First-principles data

Within r2SCAN on HSE06 geometries, the complex formed by Si replacing Al and Hf replacing Al in theta-Al2O3 (#12) (charge -1, spin 1/2, on the Al site with 4 O at a mean 1.77 Å and the Al site with 6 O at a mean 1.93 Å, about Cs symmetry, nucleus: Al with 4 O at 1.76 to 1.81 Å, 2.98 Å from the atom with the most spin, mean of 2 alike) (remark: the isotropic part lacks core polarization) is found to have an isotropic hyperfine parameter a for ²⁷Al of 67.9 MHz and a ²⁷Al anisotropic hyperfine constant b (A∥ = a + 2b) of 11.2 MHz. The complex formed by Zn replacing Al and Ca replacing Al in AlN (charge -1, spin 1/2, about Cs symmetry, nucleus: Al with 4 N at 1.87 to 1.90 Å, 4.5 Å from the atom with the most spin, mean of 2 alike) was studied in DD-PBE0 on HSE06 geometries (remark: rough, as it's sensitive to the k-mesh; the isotropic part lacks core polarization), where its isotropic hyperfine parameter a for ²⁷Al equals 2.50 MHz and its ²⁷Al anisotropic hyperfine constant b (A∥ = a + 2b) equals 1.25 MHz.